[TPSS] FeAlGe [Pnma]: net magnetic moment μ = 0.33 μ_B/atom
[r²SCAN] BaPdAuGa [R3m]: E_form = -0.67 eV atom⁻¹